Computed values

Sb substitutional at the Mo site of freestanding single-layer 2H-MoTe2 by HSE06 (remark: such sites, shapes and spins missed their lab check) -> Sb–Te bond length to the nearest neighbor (q = -1) 2.85 angstrom, Bader (QTAIM) charge of the Sb atom, q = -1 0.76 e, Sb–Te bond length to the nearest neighbor (q = -2) 2.89 angstrom, Bader (QTAIM) charge of the Sb atom, q = -2 0.76 e
cubic ZnTe, Sb_{Zn} by r2SCAN+rVV10 -> nearest-neighbor Sb-Te distance (charge state +2) 2.84 angstrom, displacement of Sb from the lattice site in charge state +2 0.01 angstrom, nearest-neighbor Sb-Zn distance (charge state -1) 2.59 angstrom, displacement of Sb from the lattice site in charge state -1 1.02 angstrom, nearest-neighbor Sb-Zn distance (charge state -2) 2.59 angstrom, displacement of Sb from the lattice site in charge state -2 1.50 angstrom
alpha-As2Te3, Sb_{As}, Wyckoff position 4i, 3-fold coordinated by Te, average bond length 2.67 Å by r2SCAN+rVV10 -> nearest-neighbor Sb-Te distance (charge state 0) 2.81 angstrom, displacement of Sb from the lattice site in charge state 0 0.20 angstrom